crystal & symmetry & system & theory & remark & γ$_{surf}$ [J/m²] \\
\hline
(110)-oriented tetragonal VFe$_2$Co surface & P4/mmm, #123 & 8.1 Å thick film & DFT (PBEsol) & doubtful & 2.7 \\
(100)-oriented orthorhombic PtNiGeSi surface & Pmn2$_1$, #31 & 7.0 Å thick film & DFT (PBE) & doubtful: it includes the strain energy of another functional's geometry & 1.4 \\
Ge2N2O & Cmc21 & (110) surface, 19.7 Å film & vdW-DF-cx & doubtful: it includes the strain energy of another functional's geometry & 1.4 \\
(010)-oriented NiTi martensite surface & - & 9.9 Å thick film & EAM (force field) & - & 1.6 \\
(100)-oriented tetragonal In$_2$AlSb$_3$ surface & I-4m2, #119 & 4.5 Å thick film & SevenNet-0 (machine-learned potential) & - & 0.3 \\
(010)-oriented monoclinic HfSnO$_4$ surface & P2$_1$/c, #14 & 4.8 Å thick film & SevenNet-l3i5 (machine-learned potential) & - & 1.2 \\
(11-20)-oriented trigonal TiSiC$_2$ surface & P3m1, #156 & 4.9 Å thick film & DFT (PBEsol) & - & 2.2 \\
(11-20)-oriented trigonal PbZnSSe surface & P3m1, #156 & 7.9 Å thick film & DFT (LDA) & doubtful: the cells may differ in a second way, such as a distortion that only some of them made, so their differences needn't come from the stated change & 0.3 \\
(10-10)-oriented epsilon-TaN surface & P-62m, #189 & 10.6 Å thick film & PET-MAD-S 1.6 (machine-learned potential) & - & 3.5 \\
(11-20)-oriented trigonal WMo$_2$ surface & P-3m1, #164 & 11.2 Å thick film & EAM (force field) & - & 2.3 \\
MnP-type PdSi & Pnma & (100) surface, 11.1 Å film & DFT (PBE) & doubtful: it includes the strain energy of another functional's geometry & 1.5 \\
CoNiAl2 & P4/mmm & (110) surface, 4.1 Å film & DFT (LDA) & doubtful: it includes the strain energy of another functional's geometry & 2.3 \\